With MACE-MPA-0 (machine-learned potential), we obtain for Fe3Ir2Ni5 (P3m1) a lowest optical-branch frequency at the BZ center (negative for an imaginary mode) of 30.50 cm⁻¹.

With SevenNet-0 (machine-learned potential), we obtain for trigonal Cu1 F6 Ge1 (No. 163) a lowest optical-branch frequency at the BZ center (negative for an imaginary mode) of -31.97 cm⁻¹.

Calculations on trigonal Au1 Fr1 K1 Li1 Te2 (No. 156) with PET-MAD-S 1.6 (machine-learned potential) yield a lowest optical-branch frequency at the BZ center (negative for an imaginary mode) of 32.15 cm⁻¹.

Calculations on monoclinic Mg2 Pb1 Sn1 Te4 (No. 10) with DFT (PBEsol) yield a lowest optical-branch frequency at the BZ center (negative for an imaginary mode) of 33.40 cm⁻¹.

Calculations on CaCoAgSi2 (I-4m2) with DFT (PBEsol) yield a lowest optical-branch frequency at the BZ center (negative for an imaginary mode) of 135.2 cm⁻¹.

With PET-OMat-S (machine-learned potential), we obtain for orthorhombic Au2 Cd1 S4 Sn1 (No. 31) a lowest optical-branch frequency at the BZ center (negative for an imaginary mode) of 18.61 cm⁻¹.

With PET-OMat-S (machine-learned potential), we obtain for tetragonal Co4 In1 Sc5 (No. 123) a lowest optical-branch frequency at the BZ center (negative for an imaginary mode) of 51.54 cm⁻¹.

With MACE-MPA-0 (machine-learned potential), we obtain for tetragonal Co2 Cr1 Ni9 (No. 123) a lowest optical-branch frequency at the BZ center (negative for an imaginary mode) of 112.5 cm⁻¹.

With DFT (r2SCAN), we obtain for tetragonal Au1 Cl6 Cs2 Cu1 (No. 139) a lowest optical-branch frequency at the BZ center (negative for an imaginary mode) of 34.87 cm⁻¹.

With DFT (LDA), we obtain for tetragonal Co2 Fe9 Pt1 (No. 123) a lowest optical-branch frequency at the BZ center (negative for an imaginary mode) of 118.2 cm⁻¹.

Calculations on rhombohedral F1 Si1 Sr1 (No. 166) with DFT (LDA) yield a lowest optical-branch frequency at the BZ center (negative for an imaginary mode) of 96.76 cm⁻¹.

With PET-OMat-S (machine-learned potential), we obtain for tetragonal K2 Tl3 (No. 139) a lowest optical-branch frequency at the BZ center (negative for an imaginary mode) of -29.84 cm⁻¹.

Calculations on cubic Cu3 Ta1 (No. 225) with DFT (PBEsol) yield a lowest optical-branch frequency at the BZ center (negative for an imaginary mode) of 158.6 cm⁻¹.

Calculations on monoclinic Hf2 Pd1 Si2 (No. 12) with DFT (PBEsol) yield a lowest optical-branch frequency at the BZ center (negative for an imaginary mode) of 91.94 cm⁻¹.

Calculations on monoclinic Ga2 Li2 S6 Si1 (No. 9) with MACE-MPA-0+D3(BJ) (machine-learned potential) yield a lowest optical-branch frequency at the BZ center (negative for an imaginary mode) of 55.12 cm⁻¹.

With DFT (PBEsol), we obtain for tetragonal Ag2 Mg1 Se4 Zr1 (No. 82) a lowest optical-branch frequency at the BZ center (negative for an imaginary mode) of 19.66 cm⁻¹.

With MACE-MPA-0 (machine-learned potential), we obtain for tetragonal Cu2 Fe4 Ta1 Ti5 (No. 139) a lowest optical-branch frequency at the BZ center (negative for an imaginary mode) of 86.12 cm⁻¹.

With PET-MAD-S 1.6 (machine-learned potential), we obtain for tetragonal Br2 F1 H1 Pb2 (No. 115) (remark: doubtful: it relaxed to a cell whose proportions differ from the given one's by over 8%) a lowest optical-branch frequency at the BZ center (negative for an imaginary mode) of -85.60 cm⁻¹.

With SevenNet-0+D3(BJ) (machine-learned potential), we obtain for Ba5Bi2OSe (P4/mmm) a lowest optical-branch frequency at the BZ center (negative for an imaginary mode) of -129.6 cm⁻¹.

Calculations on triclinic C₂H₆N₁₀S₂ (No. 2) with rVV10 yield a lowest optical-branch frequency at the BZ center (negative for an imaginary mode) of 93.03 cm⁻¹.

Calculations on tetragonal In5 Ru1 U1 (No. 123) with MACE-MPA-0 (machine-learned potential) (remark: not the ground state) yield a lowest optical-branch frequency at the BZ center (negative for an imaginary mode) of 74.16 cm⁻¹.

With rVV10, we obtain for trigonal ordered MoTiS₁.₅Te₂.₅ (No. 156) a lowest optical-branch frequency at the BZ center (negative for an imaginary mode) of 13.01 cm⁻¹.

Calculations on trigonal Ni2 O6 Sr1 (No. 162) with PET-OMat-S (machine-learned potential) yield a lowest optical-branch frequency at the BZ center (negative for an imaginary mode) of 122.7 cm⁻¹.

Calculations on tetragonal ordered LaPt₂Ga₀.₅Al₁.₅ (No. 115) with hybrid DFT (HSE06) yield a lowest optical-branch frequency at the BZ center (negative for an imaginary mode) of 56.92 cm⁻¹.

With r²SCAN+D3(BJ), we obtain for monoclinic C₄H₄N₆S₂ (No. 15) (P = 2 GPa) a lowest optical-branch frequency at the BZ center (negative for an imaginary mode) of 58.64 cm⁻¹.

With r²SCAN+D3(BJ), we obtain for monoclinic C₆H₁₅N₃O₇ (No. 4) (P = 3 GPa) a lowest optical-branch frequency at the BZ center (negative for an imaginary mode) of 43.35 cm⁻¹.

Calculations on trigonal Al1 P1 S1 Si1 (No. 156) with PET-OMAD-S+D3(BJ) (machine-learned potential) yield a lowest optical-branch frequency at the BZ center (negative for an imaginary mode) of 73.29 cm⁻¹.

Calculations on triclinic As1 Cd1 Ge1 P1 Sn1 (No. 1) with hybrid DFT (HSE06) yield a lowest optical-branch frequency at the BZ center (negative for an imaginary mode) of 42.15 cm⁻¹.

With hybrid DFT (HSE06), we obtain for monoclinic Ba1 Mg2 O7 Si2 (No. 15) ((001)-plane biaxial strain: +1.5%) a lowest optical-branch frequency at the BZ center (negative for an imaginary mode) of 48.17 cm⁻¹.

With PET-MAD-S 1.6+D3(BJ) (machine-learned potential), we obtain for cubic CH₄ (No. 217) (P = 0.5 GPa) a lowest optical-branch frequency at the BZ center (negative for an imaginary mode) of 187.2 cm⁻¹.

With MACE-MPA-0 (machine-learned potential), we obtain for tetragonal Bi2 Mo1 Ni9 (No. 123) a lowest optical-branch frequency at the BZ center (negative for an imaginary mode) of 55.69 cm⁻¹.

With PET-OMat-S (machine-learned potential), we obtain for trigonal Al6 B1 In1 N8 (No. 156) a lowest optical-branch frequency at the BZ center (negative for an imaginary mode) of 57.82 cm⁻¹.